| Formula | Symmetry | System | Functional | Remark | Result |
|---|---|---|---|---|---|
| HF* → F* + H* on CO-precovered Ru(0001) (3.9 CO/nm²) | - | 1.02 nm² cell | harmonic transition-state theory on optB88-vdW//rev-vdW-DF2 | the same calculation in rev-vdW-DF2 missed its lab check on clean surfaces' barriers | log10 of the forward rate constant in s⁻¹ (200 °C) 8.9; log10 of the forward rate constant in s⁻¹ (300 °C) 9.6; log10 of the forward rate constant in s⁻¹ (400 °C) 10.1; log10 of the backward rate constant in s⁻¹ (300 °C, per site at unit coverages) 3.5 |
| perovskite BaTiO3 with 2 Y substituting for Ba and 1 Ba vacancy per 8 formula units | - | lowest arrangement found, stress-free, space group P4mm, pseudocubic axes a ≤ b ≤ c | PBEsol on r2SCAN+rVV10 geometries | not checked against measurements; functionals give different forms of the perovskite cell | mean Born effective charge of Ba along a 2.69 e; mean Born effective charge of Ba along b 2.69 e; mean Born effective charge of Ba along c 2.99 e; mean Born effective charge of Y along a 3.94 e; mean Born effective charge of Y along b 3.94 e; mean Born effective charge of Y along c 3.94 e |
| N on O's site in amorphous In-Ga oxide (In:Ga = 3:1) | - | at an O site originally bonded to Ga at 1.82 Å, In at 2.23 Å, In at 2.24 Å, Fermi level at the conduction band minimum, against ½N2 and ½O2 | HSE06 | a learned potential made the glass; not checked against measurements, and a related check on crystals missed; a single hole may be bound too weakly; one site in one model | formation energy (charge 0) 4.47 eV |
| amorphous InGaZnO4 of low density (5.24 g/cm³) | - | O atom (bonded to 1 In and 2 Zn at 1.87 to 2.02 Å), defect-free, quenched sample 3 | LAK on r2SCAN geometries | such values missed their lab check; a learned potential made the glass | quadrupole coupling C_Q of ¹⁷O 4.78 MHz |
| peroxide defect (q = +2) formed by hole self-trapping in amorphous In-Zn oxide with In:Zn = 1:1 | - | on atoms within a few Å of an O site at the top of the valence band, originally bonded to Zn at 1.90 Å, Zn at 1.92 Å, In at 2.13 Å | HISS | a learned potential made the glass; not checked against measurements, and a related check on crystals missed; one site in one model; includes a lasting rearrangement of the glass | transition level below conduction band (+2/0) 1.72 eV; transition level above valence band (+2/0) 1.11 eV |
| polar orthorhombic (Pca21) HfO2 with Mn on 3.12% of the cation sites and compensating vacancies on 1.56% of the O sites | - | stress-free, one quasi-random Hf31MnO63 cell | r2SCAN | - | mean static permittivity (at fixed strain) 21.4; static permittivity along the long axis a (at fixed strain) 19.1; static permittivity along b (at fixed strain) 22.9; static permittivity along the polar axis c (at fixed strain) 22.3 |
| SiH3(NMe2) adsorbed on bare monoclinic HfO2(-111) | - | coverage 0.76 per nm², intact | ωB97M-V//r2SCAN+rVV10 | not checked against measurements | adsorption energy (negative if bound) -1.90 eV |
| solid Pd(C9H12F6NO2)2 (C9H12F6NO2 has SMILES COCCN=C(C)CC([O-])(C(F)(F)F)C(F)(F)F) | - | molecular crystal, space group P-1, 1 formula unit per primitive cell | rev-vdW-DF2 | - | density 1.886 g/cm³; lowest optical phonon wavenumber at Γ 26 cm-1 |
| CH2CHCHCH adsorbed on N/Ti-terminated TiN(100) | - | - | r2SCAN+rVV10//rev-vdW-DF2 | the same calculation in rev-vdW-DF2 missed its lab check | formation energy (against CH4(g) and H2(g)) 5.24 eV |
| gas-phase dissociation iPr-amd → (CH3)2CHNC(CH3)N + iPr | - | parent molecule: the neutral radical of the N,N'-diisopropylacetamidinato ligand | PBE0-D3(BJ)//ωB97X-D3(BJ) | not checked against measurements | bond dissociation energy at 0 K 3.03 eV |
| Au lattice-matched in-plane to an Mg(0001) substrate | - | 3 monolayers | r2SCAN+rVV10 | - | work function 5.03 eV; shortest distance from the first layer to substrate Mg 2.71 Å; magnitude of the top layer's Hirshfeld spin moment per atom 0.00 μB; top layer's d-band centre relative to the Fermi level -3.39 eV |
| elementary step SiFI3* + * → SiFI2* + I* on NiSi2(111) with Si termination | - | - | harmonic transition-state theory on r2SCAN+rVV10//rev-vdW-DF2 | the same calculation in rev-vdW-DF2 missed its lab check on barriers; the saddle is mainly another motion than the bond's breaking | log10 of the forward rate constant in s⁻¹ (200 °C) 9.5; log10 of the forward rate constant in s⁻¹ (300 °C) 10.0; log10 of the forward rate constant in s⁻¹ (400 °C) 10.4; log10 of the backward rate constant in s⁻¹ (300 °C, per site at unit coverages) -1.5; log10 of the reaction probability per collision from the gas (300 °C) -1.9 |
| gas-phase dissociative ionization e⁻ + BMe(NH2) → B(NH2) + CH3⁺ + 2 e⁻ | - | - | CCSD(T)//ωB97X-D3(BJ) | not checked against measurements | thermochemical threshold energy at 0 K 12.62 eV |
| Se adsorbed on free-standing single-layer 2H-WS2 | - | - | dielectric-dependent range-separated hybrid r2SCAN | depends on the cell's size; a charge is only barely stable; such values missed their lab check | transition level above valence band (+1/0) 0.06 eV; transition level below conduction band (+1/0) 2.87 eV; transition level relative to the vacuum level (+1/0) -6.37 eV |
| Bi3In5 | I4/mcm, No. 140 | r2SCAN structure | LAK | without dispersion, so weakly bound layers or chains may lie too far apart | product ρλ of resistivity and mean free path (constant mean free path, along a) 18.4 ×10⁻¹⁶ Ω m²; product ρλ of resistivity and mean free path (constant mean free path, along c) 24.2 ×10⁻¹⁶ Ω m²; product ρλ of resistivity and mean free path (constant mean free path, from the conductivity's mean over directions) 20.0 ×10⁻¹⁶ Ω m² |
| silicon (Si) | - | O–vacancy defect pair (O(i)–Va(Si)), net spin 1 μB at charge +1 and 0 μB at charge 0 | r2SCAN | a lower electronic state was found; one charge would lose its carrier to a band; such energies were too low in their lab check | vertical emission energy if radiative (electron capture at charge +1) 0.63 eV; vertical photoionization energy (hole release from charge +1) 0.14 eV |
| a-GaZnO (Ga:Zn = 1:2) | - | O atom (bonded to 2 Ga and 1 Zn; 3.35 Å from the defect) at interstitial H (charge -1; as H on metal; nearest metals Zn at 1.6 Å, Zn at 1.8 Å, Zn at 2.8 Å, Zn at 3.2 Å and Ga at 3.3 Å) | r2SCAN | not checked against measurements; a learned potential made the glass; usually not the lowest form at this charge; includes a lasting rearrangement of the glass; without the cell's charged background, about 0.2 eV higher per unit of positive charge; with the core hole its sign may differ | initial-state O 1s binding-energy shift (relative to its element's mean in the defect-free film) -0.26 eV; initial-state O 1s binding-energy shift (relative to the same atom without the defect) 0.00 eV |
| wurtzite-type BeO with zinc substituted on 4.17% of the cation sites | - | stress-free, one quasi-random Be46Zn2O48 cell, single domain | r2SCAN+rVV10 | not checked against measurements | piezoelectric constant d33 0.9 pm/V; piezoelectric constant d31 -0.5 pm/V; piezoelectric constant d15 -0.6 pm/V; piezoelectric constant d33,f of a clamped film (along c) 0.71 pm/V |
| InGaZnO4 (R3m) containing 3.1×10²¹ cm⁻³ of Sn_In defects (25% of In sites) | - | crystal with Ga and Zn in separate layers, periodic array of neutral dopants, at the undoped r2SCAN lattice | r2SCAN | not checked against measurements | mean linear lattice strain if the cell were freed 0.341 %; lattice strain along c if the cell were freed 0.543 %; lattice strain perpendicular to c if the cell were freed 0.239 %; linear lattice strain per dopant density 1.11 Å³; calculated change in the band gap from the dopants' lattice strain alone -0.045 eV |
| amorphous Si3N4 with F and NH surface densities of 4.3 and 4.3 nm⁻², respectively | - | etch step (*N)2SiF2 + CH3F(g) → (*N)SiF3 + *N(CH3) (CH3F breaking the Si-N back bond; once the site has reacted with 1 HF), at the Si that starts bonded to F at 1.58, F at 1.58, N at 1.72 and N at 1.74 Å, whose 1.72 Å bond breaks, 1.16 nm² cell | r2SCAN+rVV10 | not checked against measurements; one patch of a glass that a learned potential made; one site of one small amorphous model; the surface is metastable, as it has a lower form | adsorption energy before reaction (negative if bound) -0.39 eV; reaction energy (from the separated reactants to the product, at the best site found) -1.33 eV |
| BH adsorbed on Ni(111) | - | 0.85 nm² cell | RPBE//rev-vdW-DF2 | not checked against measurements; the surface itself rearranges; at best metastable in rev-vdW-DF2 | mean formation energy per adsorbate (23.6 per nm², against BH3(g) and H2(g)) -0.75 eV |
| amorphous In2O3 | - | O atom (of a hydroxyl; neighbours In at 2.23 Å (which has 6 O), In at 2.28 Å (6 O), In at 2.29 Å (6 O); H at 0.986 Å; 0.99 Å from the defect) at interstitial H (charge +1; as a hydroxyl; nearest metals In at 2.9 Å, In at 2.9 Å, In at 2.9 Å, In at 3.1 Å and In at 3.1 Å), 1 eV broadening, energy scale calibrated to ZnO's measured peak | r2SCAN with half a core hole | such values missed their lab check; a learned potential made the glass | onset of the O K-edge absorption (where the cross-section reaches 0.25 Mb) 533.55 eV; centroid of the O K-edge absorption (over 528 to 548 eV) 539.64 eV; peak energy of the O K-edge absorption (1st of 2 peaks) 535.5 eV; peak energy of the O K-edge absorption (2nd of 2 peaks) 540.9 eV |
| entrance-channel complex of the gas-phase TaCl5 + N2H4 → Ta(NH2NH)Cl4 + HCl protolysis | - | singlet | ωB97X-D3(BJ) | - | Ta-Cl distance (bond that the reaction breaks) 2.33 Å; Ta-Cl Mayer bond order (bond that the reaction breaks) 1.09; H-N distance (bond that the reaction breaks) 1.02 Å; H-N Mayer bond order (bond that the reaction breaks) 0.98; Ta-N distance (bond that the reaction forms) 2.33 Å; Ta-N Mayer bond order (bond that the reaction forms) 0.53 |
| clean (111) facet of Cu | - | full inhibitor layer of octylphosphonic acid (bound by OctPO3H2 → PC8H18O3* + ½ H2), 1.48 nm² cell, 5.4 molecules per nm² | r2SCAN+rVV10 | this method missed its lab check on layers' densities and losses | mean reaction energy per molecule -2.07 eV; reaction energy of putting back the most weakly held molecule -1.97 eV |
| β-ZrF4 (100) surface | - | reaction Zr(NMe2)2* + 2 F* → Zr vacancy + ZrF2(NMe2)2(g) at a top Zr atom (originally bonded to 6 F), 1.54 nm² cell | rev-vdW-DF2//r2SCAN+rVV10 | not checked against measurements; a state may be metastable | desorption energy of the etch product 3.04 eV |
| a-InZnO (In:Zn = 5:1) | - | In atom (bonded to 6 O at 2.06 to 2.36 Å), defect-free, quenched sample 1 | LAK on r2SCAN geometries | such values missed their lab check, which had only other elements; a learned potential made the glass | quadrupole coupling C_Q of ¹¹⁵In -259 MHz |
| V_O in a-In-Ga-Zn-O (In:Ga:Zn = 4:2:3) | - | 168-atom sample no. 5 | HSE06 + transition-state theory with r2SCAN prefactors | a learned potential made the glass; not checked against measurements | log10 of the defect's diffusivity in cm²/s (charge +2, at 100 °C) -21.9; log10 of the defect's diffusivity in cm²/s (charge +2, at 200 °C) -17.5; log10 of the defect's diffusivity in cm²/s (charge +2, at 300 °C) -14.6; log10 of the defect's diffusivity in cm²/s (charge +2, at 400 °C) -12.6 |
| reaction of CH3C(O)OOH with SiHF(SiH3)2 in water to give CH3COOH and SiF(OH)(SiH3)2 | - | undissociated molecules at 1 mol/L in pure water, no explicit solvent | ωB97M-V/SMD//B3LYP-D4 | checked against only a few measurements | Gibbs energy of reaction at 25 °C -436.0 kJ/mol; electronic energy of reaction -445.2 kJ/mol |
| gas-phase dissociative electron attachment e⁻ + BMe2(NHMe) → BMe2⁻ + NHMe | - | - | B2GP-PLYP-D3(BJ)//ωB97X-D3(BJ) | not checked against measurements | thermochemical threshold energy at 0 K 5.57 eV |
| gas-phase ion-pair formation e⁻ + BH2(NEt2) → BH(NEt2)⁺ + H⁻ + e⁻ | - | - | r2SCAN-D4//ωB97X-D3(BJ) | not checked against measurements | thermochemical threshold energy at 0 K 9.80 eV |
| the gas-phase dissociative ionization e⁻ + InMe2(OiPr) → InMe2 + OiPr⁺ (rearranged) + 2 e⁻ | - | - | r2SCAN-D4//ωB97X-D3(BJ) | not checked against measurements | thermochemical threshold energy at 0 K 8.93 eV |
| Si(CH3)2(N(CH3)2) adsorbed on Mo(110) | - | - | RPBE//rev-vdW-DF2 | the same calculation in rev-vdW-DF2 missed its lab check | formation energy (against CH4(g), NH3(g), SiH4(g) and H2(g)) 2.19 eV |